First-principles data

r2SCAN predicts that BaSn2Te4Tl2 in C2/m, monoclinic (-1.5% uniaxial deformation along [010]) has a longest distance from Ba to its first shell of neighbours of 3.494 Å and a mean transverse strain of 0.418 %.

HSE06 predicts that BaSSe3Sr5Te2 in Cm, monoclinic (-0.8% uniaxial deformation along [100]) has a longest distance from Ba to its first shell of neighbours of 3.337 Å and a mean transverse strain of 0.143 %.

r2SCAN predicts that BaNbO6Ta in Cm, monoclinic (-0.75% uniaxial deformation along [001]) has a longest distance from Ba to its first shell of neighbours of 2.692 Å and a mean transverse strain of 0.121 %.

r2SCAN gives Ba2Bi3 in Immm, orthorhombic a longest distance from Ba to its first shell of neighbours of 3.712 Å.

r2SCAN gives BaMg2O3 in Immm, orthorhombic (+1.6% isotropic strain within the (100) plane) a longest distance from Ba to its first shell of neighbours of 2.900 Å and a strain normal to the (100) plane of -1.497 %.

r2SCAN predicts that BaCaO4Sr2 in Cmmm, orthorhombic has a longest distance from Ba to its first shell of neighbours of 2.691 Å.

r2SCAN gives As4Ba3Mg2 in C2/m, monoclinic (at p = 6 GPa) a longest distance from Ba to its first shell of neighbours of 3.514 Å and a change in volume of -10.54 %.

r2SCAN predicts that BaS3 in Aea2, orthorhombic has a longest distance from Ba to its first shell of neighbours of 3.553 Å.

r2SCAN gives Ba4GeS4Se4Si in Pm, monoclinic (-1.5% uniaxial deformation along [010]) a longest distance from Ba to its first shell of neighbours of 4.091 Å and a mean transverse strain of 0.376 %.

PBEsol predicts that BaCa4Te5 in C2/m, monoclinic (-4.5% isotropic strain within the (001) plane) has a longest distance from Ba to its first shell of neighbours of 3.363 Å and a strain normal to the (001) plane of 3.337 %.

PBEsol predicts that BaCaFeO5Sr in Imm2, orthorhombic (at p = 8 GPa) has a longest distance from Ba to its first shell of neighbours of 2.836 Å and a change in volume of -6.323 %.

r2SCAN gives Ba2In3Mg in Cm, monoclinic (at p = 1 GPa) a longest distance from Ba to its first shell of neighbours of 4.397 Å and a change in volume of -2.954 %.

HSE06 predicts that Ba2O6PbSn in C2/m, monoclinic (-2% uniaxial deformation along [100]) has a longest distance from Ba to its first shell of neighbours of 3.225 Å and a mean transverse strain of 0.544 %.

r2SCAN predicts that As2BaCu4 in Cmmm, orthorhombic (+2.4% isotropic strain within the (100) plane) has a longest distance from Ba to its first shell of neighbours of 3.852 Å and a strain normal to the (100) plane of -1.449 %.

r2SCAN predicts that Ba2O5Tl2 in Ima2, orthorhombic (+1.2% isotropic strain within the (001) plane) has a longest distance from Ba to its first shell of neighbours of 2.988 Å and a strain normal to the (001) plane of -1.192 %.

PBEsol predicts that Al2BaO4 in C2, monoclinic has a longest distance from Ba to its first shell of neighbours of 3.483 Å.

r2SCAN predicts that Ba2Ag5LaSe5S in Cm (-0.5% biaxial strain in the (010) plane) has a longest distance from Ba to its first shell of neighbours of 3.364 Å and a strain normal to the (010) plane of 0.402 %.

r2SCAN gives As4BaMg2Sr3 in Cm, monoclinic (+1.5% uniaxial deformation along [001]) a longest distance from Ba to its first shell of neighbours of 3.466 Å and a mean transverse strain of -0.449 %.

HSE06 gives BaO2Zn in Cmcm, orthorhombic (-0.5% isotropic strain within the (001) plane) a longest distance from Ba to its first shell of neighbours of 2.758 Å and a strain normal to the (001) plane of 0.350 %.

r2SCAN predicts that Au2Ba2Sn in Immm, orthorhombic has a longest distance from Ba to its first shell of neighbours of 4.173 Å.

r2SCAN predicts that BaSiP2O8 in C2/m (-3% uniaxial strain along [010]) has a longest distance from Ba to its first shell of neighbours of 2.933 Å and a mean transverse strain of 1.231 %.

HSE06 gives Ba2SSeTe2 in P1, triclinic a longest distance from Ba to its first shell of neighbours of 3.643 Å.

r2SCAN gives Ba2PbSe4Sr in P2/m, monoclinic (+0.75% isotropic strain within the (001) plane) a longest distance from Ba to its first shell of neighbours of 3.290 Å and a strain normal to the (001) plane of -0.722 %.